At the PBEsol ΔSCF on r2SCAN geometries level, the boron–tin complex (B_{Ga}–Sn_{Ga}) in wurtzite gallium nitride in P6₃mc (charge +1, atom: N with 1 B at 1.69 Å, 2 Ga at 2.02 to 2.03 Å and 1 Sn at 2.08 Å, 1.7 Å from the defect) (remark: such values missed their lab check) shows an E_B(N 1s) − E_B(N 1s, perfect crystal) of 0.86 eV.
According to PBEsol ΔSCF on r2SCAN+rVV10 geometries, an N atom (bonded to 2 C and W; accepting an H bond from O) of intact adsorbed W(NtBu)2(NMe2)2 on a-Al₂O₃ with OH coverage of 7.2 nm⁻² (coverage 0.45 × 10¹⁴ cm⁻²) (remark: not checked against measurements; one small patch, and a learned potential made the glass; the surface is metastable, as it has a lower form; at best metastable, as a reacted form is lower) has a N 1s XPS binding-energy shift relative to the N with 2 C neighbours and one W neighbour in gas-phase W(NtBu)2(NMe2)2 of -0.52 eV.
At the r2SCAN ΔSCF on r2SCAN+rVV10 geometries level, an N atom (bonded to 2 C and Si, and to W of the surface) of intact adsorbed SiMe3(NEt2) on bare W(110) (coverage 0.88 per nm²) (remark: not checked against measurements) shows a core-level N 1s binding-energy shift (relative to N bonded to 2 C and Si in gaseous SiMe3(NEt2), after adding the adsorbate-free surface's work function) of 0.84 eV, an initial-state part of the N 1s shift (relative to N bonded to 2 C and Si in gaseous SiMe3(NEt2), after adding the adsorbate-free surface's work function) of 3.23 eV and a final-state (screening) part of the N 1s shift (relative to N bonded to 2 C and Si in gaseous SiMe3(NEt2), after adding the adsorbate-free surface's work function) of -2.39 eV.
According to PBEsol ΔSCF on r2SCAN+rVV10 geometries, an N atom (bonded to 3 C; one of 2 alike) of intact adsorbed 1,3-dimethylimidazol-2-ylidene on bare Co(0001) slab (coverage 1.19 × 10¹⁴ cm⁻²) (remark: not checked against measurements; the hole is probably overscreened in this small cell) has a core-level N 1s binding-energy shift (relative to N bonded to 3 C in gaseous IMe, after adding the adsorbate-free surface's work function) of -0.19 eV.
According to PBEsol ΔSCF on r2SCAN+rVV10 geometries, an N atom (bonded to 2 C and Si; one of 2 alike) of intact adsorbed SiH(NMe2)3 on dried amorphous SiO2, with strained, exposed Si and 1.4 free OH per nm² (coverage 0.69 per nm²) (remark: not checked against measurements; one small patch, and a learned potential made the glass; the surface is metastable, as it has a lower form; at best metastable, as a reacted form is lower) has a ΔBE(N 1s) vs. N bonded to 2 C and Si in SiH(NMe2)3(g) of 0.91 eV.
According to r2SCAN ΔSCF on r2SCAN+rVV10 geometries, an N atom (in C8H23N2Si; bonded to H, 2 C and Si; donating an H bond to O) of reacted SiH2(NEt2)2 (turned into C8H23N2Si (with H from the slab, on Ga and O)) on a-InGaZnO₄ with OH coverage of 6.9 nm⁻² (coverage 0.43 × 10¹⁴ cm⁻²) (remark: not checked against measurements; one small patch, and a learned potential made the glass; the surface is metastable, as it has a lower form; other products may be lower) has a core-level N 1s binding-energy shift relative to N bonded to 2 C and Si in gaseous SiH2(NEt2)2 of 0.85 eV, an initial-state part of the N 1s shift (relative to N bonded to 2 C and Si in gaseous SiH2(NEt2)2) of 1.65 eV and a final-state (screening) part of the N 1s shift (relative to N bonded to 2 C and Si in gaseous SiH2(NEt2)2) of -0.80 eV.
At the RPBE ΔSCF on r2SCAN+rVV10 geometries level, an N atom (bonded to O and Co, and to 3 Mo of the surface) of intact adsorbed Co(CO)3(NO) on bare Mo(110) (coverage 0.89 per nm²) (remark: not checked against measurements) shows a N 1s BE shift (adsorbate-free surface WF added, ref. N bound to O and Co in Co(CO)₃(NO) gas) of -4.82 eV.
At the r2SCAN ΔSCF level, the aluminum–carbon complex (Al_{B}–C_{B}) in h-boron nitride (at the measured lattice, charge +1, atom: N with 1 C at 1.33 Å, 1 B at 1.46 Å and 1 Al at 1.80 Å, 1.3 Å from the defect) (remark: such values missed their lab check) shows an E_B(N 1s) − E_B(N 1s, perfect crystal) of 1.39 eV, an initial-state N 1s binding-energy shift with respect to the pristine crystal of 1.51 eV and a screening contribution to the N 1s binding-energy shift with respect to the pristine crystal of -0.12 eV.
At the HSE06 ΔSCF level, an N atom (bonded to 1 Si at 1.87 Å, 1 Al at 1.90 Å and 2 Ga at 1.96 to 1.98 Å; 0.0 Å from the defect's centre; 0.7 Å into the Al0.25Ga0.75N from the interface at the N face (000-1) of Al0.25Ga0.75N) at an N dangling bond (backed by two Ga and one Al) (charge -1; 0.7 Å into the Al0.25Ga0.75N from the interface at the N face (000-1) of Al0.25Ga0.75N) in a stack of Si₃N₄ on polar-face Al₀.₂₅Ga₀.₇₅N (remark: atoms' shifts narrowly missed their lab check; one small model of the interface; the defect has rebonded away from its first site) shows a N 1s CLS vs. the mean BE in the defect-free Al₀.₂₅Ga₀.₇₅N interior of -0.02 eV.
At the r2SCAN ΔSCF level, the hafnium–zinc complex (Hf_{Al}–Zn_{Al}) in wurtzite aluminum nitride (charge 0, atom: N with 2 Al at 1.86 Å, 1 Hf at 2.00 Å and 1 Zn at 2.06 Å, 2.0 Å from the defect) (remark: such values missed their lab check) shows an E_B(N 1s) − E_B(N 1s, perfect crystal) of -0.22 eV, an initial-state N 1s binding-energy shift with respect to the pristine crystal of 0.09 eV and a screening contribution to the N 1s binding-energy shift with respect to the pristine crystal of -0.31 eV.
At the HSE06 ΔSCF level, an N atom (bonded to 3 Si at 1.71 to 1.75 Å; 2.8 Å from the defect's centre; 6.4 Å into the amorphous Si3N4 from the other interface) at an N vacancy (charge +1; 6.2 Å into the amorphous Si3N4 from the interface) in a stack of SiO2 on Si3N4 (remark: atoms' shifts narrowly missed their lab check; one small model of the interface) shows a ΔE_B(N 1s) referenced to the average line position inside the a-Si₃N₄ layer without the defect of 0.55 eV.
At the RPBE ΔSCF on r2SCAN+rVV10 geometries level, an N atom (bonded to 2 C and Zr, and to Cu of the surface; one of 3 alike) of intact adsorbed ZrCp(NMe2)3 on bare Cu(111) slab (coverage 0.67 × 10¹⁴ cm⁻²) (remark: not checked against measurements) shows a core-level N 1s binding-energy shift (relative to N bonded to 2 C and Zr in gaseous ZrCp(NMe2)3, a mean over 3 such atoms, after adding the adsorbate-free surface's work function) of 0.34 eV.
According to r2SCAN ΔSCF on r2SCAN+rVV10 geometries, an N atom (bonded to 3 Si) of intact adsorbed trisilylamine on bare β-Si3N4(0001) (coverage 0.67 per nm²) (remark: not checked against measurements; the surface is metastable, as it has a lower form; at best metastable, as a reacted form is lower) has a N 1s CLS relative to N coordinated to 3 Si in an isolated SiH₃(NSi₂H₆) molecule of 0.58 eV, an initial-state term of ΔE_B(N 1s) relative to N attached to 3 Si in SiH₃(NSi₂H₆) gas of 2.08 eV and a N 1s BE shift due to final-state effects, referenced to N with 3 bonded Si neighbors in SiH₃(NSi₂H₆) vapor of -1.50 eV.
At the PBEsol ΔSCF on r2SCAN+rVV10 geometries level, an N atom (bonded to 2 C and W, and to Ti of the surface) of intact adsorbed W(NtBu)2(NMe2)2 on pristine C54 TiSi₂(001) (coverage 0.64 × 10¹⁴ cm⁻²) (remark: not checked against measurements; the thin slab distorts; the surface is metastable, as it has a lower form; partly dissociated, with a bond stretched by over 18%; a bond of the surface opens) shows a core-level N 1s binding-energy shift (relative to N bonded to 2 C and W in gaseous W(NtBu)2(NMe2)2, after adding the adsorbate-free surface's work function) of -1.49 eV.
According to HSE06 ΔSCF on r2SCAN+rVV10 geometries, an N atom (bonded to 2 C and Ta) of intact adsorbed Ta(NtBu)(NEt2)3 on bare Si(100) p(2×2) surface with tilted dimers (coverage 0.42 × 10¹⁴ cm⁻²) (remark: not checked against measurements; at best metastable, as a reacted form is lower) has a N 1s core-level shift relative to N bonded to 2 C and Ta in gas-phase Ta(NtBu)(NEt2)3 of 0.42 eV.
According to PBEsol ΔSCF on HSE06 geometries, an N atom (bonded to 1 H at 1.02 Å and 2 Si at 1.67 to 1.72 Å; 5.7 Å from the defect's centre; 1.5 Å into the amorphous Si3N4 from the interface) at an N vacancy (charge -1; 1.2 Å into the amorphous Si3N4 from the interface) in a stack of Si₃N₄ film on the Si(111) substrate (remark: atoms' shifts narrowly missed their lab check; one small model of the interface) has a XPS binding-energy shift of N 1s from the same atom's defect-free value of -0.27 eV, an initial-state N 1s binding energy shift relative to the same atom in the defect-free structure of -0.26 eV and a ΔE_B^final(N 1s), screening term only, vs. the same atom without the defect of -0.01 eV.
According to PBEsol ΔSCF on r2SCAN+rVV10 geometries, an N atom (in C9H24HfN3; bonded to 2 C and Hf, and to Zr of the surface) of the adsorbed product of the step O-H* + Hf(NEtMe)4 → O-Hf(NEtMe)3* + HNEtMe on hydroxylated m-ZrO₂(1̄11) with 2.3 terminal OH, 2.3 bridging OH and 2.3 H₂O per nm² (coverage 0.75 × 10¹⁴ cm⁻²) (remark: not checked against measurements; the product may have lower forms) has a change in N 1s binding energy from its value for N bonded to 2 C and one Hf in tetrakis(ethylmethylamido)hafnium(IV) vapour of -0.30 eV.
At the r2SCAN ΔSCF on HSE06 geometries level, an N atom (bonded to 1 N at 1.64 Å, 2 Si at 1.78 to 1.82 Å and 1 Ga at 2.06 Å; 2.7 Å from the defect's centre; 1.3 Å into the amorphous Si3N4 from the interface at the Ga face (0001) of GaN) at an N dangling bond (backed by two Si and one Ga) (charge +1; 1.3 Å into the amorphous Si3N4 from the interface at the Ga face (0001) of GaN) in a stack of Si3N4 on the polar faces of GaN (remark: atoms' shifts narrowly missed their lab check; one small model of the interface; includes a wider rearrangement of the stack; includes this model's interface dipole) shows a N 1s CLS vs. the mean BE in the defect-free GaN interior of 1.99 eV.
At the LAK ΔSCF on r2SCAN geometries level, an N atom (bonded to 6 Ti at 2.13 to 2.17 Å; 3.0 Å from the defect's centre; 3.5 Å into the electrode from the electrode's outer plane that the polarization points away from) at an N vacancy (3.5 Å into the electrode from the electrode's outer plane that the polarization points towards) in a stack of TiN(111)/orthorhombic Hf₀.₅Zr₀.₅O₂/TiN(111) stack with 5.6 additional O atoms per nm² (remark: atoms' shifts narrowly missed their lab check; one small model of the interface; the oxide has a head-to-head domain wall) shows a XPS binding-energy shift of N 1s from the same atom's defect-free value of 0.08 eV.
At the PBEsol ΔSCF on r2SCAN+rVV10 geometries level, an N atom (in C8H24N4Ta; bonded to 2 C and Ta; N-C 1.44 to 1.46 Å, N-Ta 2.05 Å) of reacted Ta(NMe2)5 (split into C8H24N4Ta (on Ru) and C2H6N (on Ru)) on bare Ru(0001) slab (coverage 0.99 × 10¹⁴ cm⁻²) (remark: not checked against measurements; other products may be lower) shows a core-level N 1s binding-energy shift (relative to N bonded to 2 C and Ta in gaseous Ta(NMe2)5, a mean over 5 such atoms, after adding the adsorbate-free surface's work function) of 0.29 eV.
At the PBEsol ΔSCF on r2SCAN+rVV10 geometries level, an N atom (bonded to 2 C and Zr, and to Mg of the surface; N-C 1.46 Å, N-Zr 2.09 Å, N-surface Mg 2.45 Å) of intact adsorbed Zr(NMe2)4 on clean MgO(100) (coverage 0.71 × 10¹⁴ cm⁻²) (remark: not checked against measurements) shows a N 1s core-level shift relative to N bonded to 2 C and Zr in gas-phase Zr(NMe2)4 of -0.16 eV.
At the r2SCAN ΔSCF on r2SCAN+rVV10 geometries level, an N atom (in C9H24HfN3; bonded to 2 C and Hf; one of 3 alike) of the adsorbed product of the step O-H* + Hf(NEtMe)4 → O-Hf(NEtMe)3* + HNEtMe on hydroxylated w-ZnO(101̄0), 3.0 OH_t + 3.0 OH_b + 3.0 H₂O per nm² (coverage 0.75 × 10¹⁴ cm⁻²) (remark: not checked against measurements; the product may have lower forms) shows a change in N 1s binding energy from its value for N bonded to 2 C and one Hf in tetrakis(ethylmethylamido)hafnium(IV) vapour of -0.98 eV, a N 1s core-level shift in the initial-state approximation, referenced to N bonded to 2 C and one Hf in the free Hf(NEtMe)4 molecule of -0.17 eV and a screening contribution to the N 1s binding energy shift with respect to N bound to 2 C and Hf in gaseous TEMAH of -0.81 eV.
At the HSE06 ΔSCF level, an N atom (bonded to 3 Ga at 1.84 to 1.87 Å; 2.0 Å from the defect's centre; 4.2 Å into the GaN from the interface at the Ga face (0001) of GaN) at a Ga vacancy (charge +2; spin moment 1 μB; 3.4 Å into the GaN from the interface at the Ga face (0001) of GaN) in a stack of Al2O3 on GaN(0001) (remark: atoms' shifts narrowly missed their lab check; one small model of the interface; the glass has partly ordered; the mean of any spin-split line; includes a wider rearrangement of the stack; atoms move off their sites; not converged with the cell's size) shows a XPS binding-energy shift of N 1s from the same atom's defect-free value of -1.33 eV.
At the r2SCAN ΔSCF on r2SCAN+rVV10 geometries level, an N atom (in C4H13N2OTi; bonded to 2 C and Ti; one of 2 alike) of the adsorbed product of the step O-Ti(NMe2)3* + OH → O-Ti(NMe2)2(OH)* + NMe2 (earlier: Ti(NMe2)4 binds at O-H and loses NMe2 as HNMe2) on hydroxylated anatase TiO₂(001) at a terminal OH coverage of 4.7 nm⁻² (coverage 0.78 × 10¹⁴ cm⁻²) (remark: not checked against measurements; the real surface's full reconstruction is left out; the product may have lower forms) shows a N 1s photoemission binding-energy shift ΔE_b from the N site bonded to 2 C and Ti in an isolated TDMAT molecule of 0.02 eV, an initial-state part of the N 1s shift (relative to N bonded to 2 C and Ti in gaseous Ti(NMe2)4) of 0.95 eV and a final-state (screening) part of the N 1s shift (relative to N bonded to 2 C and Ti in gaseous Ti(NMe2)4) of -0.93 eV.
According to RPBE ΔSCF on r2SCAN+rVV10 geometries, an N atom (in C6H18N3Zr; bonded to 2 C and Zr) of the adsorbed product of the step Zr(NMe2)4 → Zr(NMe2)3* + NMe2* on clean TiN(100) (coverage 0.86 × 10¹⁴ cm⁻²) (remark: not checked against measurements; the program warned about the relaxation's electronic state; the product may have lower forms; the hole is probably overscreened in this small cell) has a N 1s XPS chemical shift vs. N bonded to 2 C and Zr in gas-phase Zr[N(CH3)2]4 (adsorbate-free surface work function added) of -1.24 eV.
According to PBEsol ΔSCF on r2SCAN+rVV10 geometries, an N atom (bonded to 2 C and W, and to Ta of the surface; one of 2 alike) of intact adsorbed W(NtBu)2(NMe2)2 on bare cubic TaN(100), distorted (coverage 0.65 per nm²) (remark: not checked against measurements; the thin slab distorts; the surface is metastable, as it has a lower form; the slab is probably too thin, so it may be 0.4 eV off; at best metastable, as a reacted form is lower; a bond of the surface opens) has a core-level N 1s binding-energy shift (relative to N bonded to 2 C and W in gaseous W(NtBu)2(NMe2)2, after adding the adsorbate-free surface's work function) of -0.88 eV.
At the PBEsol ΔSCF on r2SCAN+rVV10 geometries level, an N atom (in C11H24HfN3; bonded to 2 C and Hf; one of 2 alike) of reacted HfCp(NMe2)3 (split into C9H17HfN2 (on O) and C2H7N (with H from the slab, with no bond to the surface)) on amorphous HfO2 with 6.7 OH per nm² (coverage 0.84 per nm²) (remark: not checked against measurements; one small patch, and a learned potential made the glass; other products may be lower) shows a core-level shift of N 1s, referenced to N bonded to 2 C and Hf in isolated HfCp(NMe2)3, mean of 3 such atoms of -1.57 eV.
According to HSE06 ΔSCF, an N atom (bonded to 3 Si at 1.74 to 1.75 Å; 2.8 Å from the defect's centre; 1.4 Å into the amorphous Si4O5N2 from the interface) at a Si dangling bond (backed by three Si, a centre of the Pb family) with N in place of the Si (charge 0; 0.8 Å into the Si from the interface) in a stack of Si4O5N2 on Si(001) (remark: atoms' shifts narrowly missed their lab check; one small model of the interface) has a ΔE_B(N 1s) referenced to the average line position inside the a-Si₄O₅N₂ layer without the defect of 0.02 eV.
According to PBEsol ΔSCF on HSE06 geometries, an N atom (bonded to 3 Ga at 1.85 to 1.86 Å; 0.0 Å from the defect's centre; 1.1 Å into the GaN from the interface at the N face (000-1) of GaN) at an N dangling bond (backed by three Ga) (charge -1; 1.1 Å into the GaN from the interface at the N face (000-1) of GaN) in a stack of Al₂SiO₅/GaN(0001) interface (remark: atoms' shifts narrowly missed their lab check; one small model of the interface) has a N 1s CLS vs. the mean BE in the defect-free GaN interior of -1.59 eV, a N 1s ΔBE (initial-state part, ref. mean BE inside GaN without the defect) of -1.69 eV and a N 1s CLS, final-state term (zero at the mean line inside defect-free GaN) of 0.10 eV.
According to PBEsol ΔSCF on r2SCAN+rVV10 geometries, an N atom (in C6H18HfN3; bonded to 2 C and Hf) of the adsorbed product of the step Hf(NMe2)4 → Hf(NMe2)3* + NMe2* on bare Ta(110) slab (coverage 0.81 × 10¹⁴ cm⁻²) (remark: not checked against measurements; the product may have lower forms; the hole is probably overscreened in this small cell; a charge-transfer final state, so the main line may lie higher) has a vacuum-referenced N 1s binding-energy shift (work function of the adsorbate-free surface added) vs. N bonded to 2 C and Hf in gas-phase tetrakis(dimethylamino)hafnium of 0.08 eV.